magnesia (MgO), B-on-Mg substitution adjacent to a N-on-O substitution, charge 0, atom: B with 1 N at 1.41 Å, 2 O at 1.47 Å and 3 Mg at 2.35 to 2.45 Å, part of the defect
functional: PBEsol ΔSCF on r2SCAN geometries
remark: such values missed their lab check, which had only other elements
ΔE$_{B}$(B 1s) relative to B_Mg (q = +1): -1.82 eV

silanol-terminated SiO$_{2}$ (α-cristobalite, (101) face) with 4.9 single ≡Si–OH sites per nm², B atom (in C4H10BO2; bonded to 2 O, and to O of the surface) of the adsorbed product of the step O-H* + B(OEt)3 → O-B(OEt)2* + EtOH, adsorbed at a surface density of 0.61 × 10¹⁴ per cm²
functional: PBEsol ΔSCF on r2SCAN+rVV10 geometries
remark: not checked against measurements; the product may have lower forms
core-level B 1s binding-energy shift (relative to B bonded to 3 O in gaseous B(OEt)3): 0.60 eV

gallium(III) nitride (GaN), B-on-Ga substitution adjacent to an In-on-Ga substitution, charge 0, atom: B with 4 N at 1.62 to 1.69 Å, part of the defect
functional: r2SCAN ΔSCF
remark: such values missed their lab check, which had only other elements
ΔE$_{B}$(B 1s) relative to B_Ga (q = 0): -0.05 eV
B 1s initial-state CLS vs. B_Ga (q = 0): -0.07 eV
final-state contribution to the B 1s core-level shift relative to B on the Ga site in charge state 0: 0.02 eV